r2SCAN + spin-orbit coupling run on Ba3SnP3 in P21/c finished: r2SCAN+SOC band gap = 1.04 eV
r2SCAN + spin-orbit coupling run on Ge2Hg6O7 in C2/m finished: r2SCAN+SOC band gap = 1.94 eV
r2SCAN + spin-orbit coupling run on sodium osmium hydride Na4OsH6 in R-3c finished: r2SCAN+SOC band gap = 2.25 eV
r2SCAN + spin-orbit coupling run on B-Nb2O5 in C2/c finished: r2SCAN+SOC band gap = 3.05 eV [measured: Nb2O5 (amorphous): band gap = 3.4 eV]
r2SCAN + spin-orbit coupling run on C18H14F4N2O2 in P-1 finished: r2SCAN+SOC band gap = 2.89 eV
r2SCAN + spin-orbit coupling run on lanthanum thorium sulfide La2ThS5 in Pnma finished: r2SCAN+SOC band gap = 1.75 eV
r2SCAN + spin-orbit coupling run on cesium hexafluoroniobate in R-3 finished: r2SCAN+SOC band gap = 6.17 eV
r2SCAN + spin-orbit coupling run on I7STa3 in P3m1 finished: r2SCAN+SOC band gap = 0.70 eV
r2SCAN + spin-orbit coupling run on yttrium copper tungsten oxide YCuW2O8 in P2/c finished: r2SCAN+SOC band gap = 1.11 eV
r2SCAN + spin-orbit coupling run on cesium rubidium silver phosphide CsRb2Ag3P2 in R-3m finished: r2SCAN+SOC band gap = 1.51 eV
r2SCAN + spin-orbit coupling run on C20H36NiS8 in P-1 finished: r2SCAN+SOC band gap = 0.53 eV
r2SCAN + spin-orbit coupling run on C11H17FN8O3 in P-1 finished: r2SCAN+SOC band gap = 3.10 eV
r2SCAN + spin-orbit coupling run on As2Cl6O2 in P21/c finished: r2SCAN+SOC band gap = 3.04 eV
r2SCAN + spin-orbit coupling run on C10H14Cl2N10O in P2/c finished: r2SCAN+SOC band gap = 3.69 eV
r2SCAN + spin-orbit coupling run on strontium gold scandium selenide SrAuScSe3 in P21/m finished: r2SCAN+SOC band gap = 0.00 eV
r2SCAN + spin-orbit coupling run on Ba6NP3 in R-3 finished: r2SCAN+SOC band gap = 0.96 eV
r2SCAN + spin-orbit coupling run on barium palladium platinum oxide Ba2PdPtO6 in P-3m1 finished: r2SCAN+SOC band gap = 1.45 eV
r2SCAN + spin-orbit coupling run on GeN4Sr4 in P21/c finished: r2SCAN+SOC band gap = 1.22 eV
r2SCAN + spin-orbit coupling run on lead zirconate in Pnma finished: r2SCAN+SOC band gap = 2.78 eV
r2SCAN + spin-orbit coupling run on cesium rubidium chloride Cs3RbCl4 in Cmmm finished: r2SCAN+SOC band gap = 5.44 eV
r2SCAN + spin-orbit coupling run on C15H16N2O4S in P-1 finished: r2SCAN+SOC band gap = 3.37 eV
r2SCAN + spin-orbit coupling run on Cu2In2Te3S in C2 finished: r2SCAN+SOC band gap = 0.33 eV
r2SCAN + spin-orbit coupling run on SrYF5 in P4/mmm finished: r2SCAN+SOC band gap = 7.09 eV
r2SCAN + spin-orbit coupling run on Ag3NbS2Te2 in Cmm2 finished: r2SCAN+SOC band gap = 1.18 eV